DFT results

1. gold aluminum sulfide AuAlS₂ [R-3m, No. 166]: PET-OMAD-S (machine-learned potential) bulk modulus 85 GPa
2. Ba-Au-Zn compound BaAuZn₃ [I4mm, No. 107]: PBEsol bulk modulus 59 GPa
3. Mg3RhCu2 [P4/mmm]: PET-OMAD-S (machine-learned potential) bulk modulus 83 GPa
4. cesium indium gallium hydride Cs₂InGaH₄ [Amm2, No. 38]: PBEsol bulk modulus 17 GPa
5. W-Ag compound W₅Ag [Cmmm, No. 65]: PET-OMat-S (machine-learned potential) bulk modulus 251 GPa
6. Hf-Ru-Cu compound Hf₂RuCu [P4/mmm, No. 123]: PET-OMat-S (machine-learned potential) bulk modulus 154 GPa
7. hafnium copper boride Hf₂CuB₂ [Cmmm, No. 65]: PBEsol bulk modulus 188 GPa
8. yttrium silver silicide Y₂AgSi [Fm-3m, No. 225]: PBEsol bulk modulus 82 GPa
9. ordered In₀.₃₇₅Ga₀.₆₂₅N [P3m1, No. 156]: PET-OMat-S (machine-learned potential) bulk modulus 143 GPa
10. Nb3ReS8 [R3m]: rVV10 bulk modulus 55 GPa
11. monoclinic AlNbO₄: PET-OMAD-S (machine-learned potential) bulk modulus 179 GPa
12. indium gallium nitride InGa₆N₇ [R3m, No. 160]: PET-OMAD-S (machine-learned potential) bulk modulus 169 GPa
13. CaLa2InS [P4/mmm]: r2SCAN bulk modulus 49 GPa
14. Zr₄Hf₄SiGe₃ [I4mm, No. 107]: PET-MAD-S 1.6 (machine-learned potential) bulk modulus 113 GPa
15. niobium tungsten ruthenium carbide NbWRuC₃ [Amm2, No. 38]: PET-MAD-S 1.6 (machine-learned potential) bulk modulus 271 GPa
16. Cd₃HgSSeTe₂ [Amm2, No. 38]: PBEsol bulk modulus 47 GPa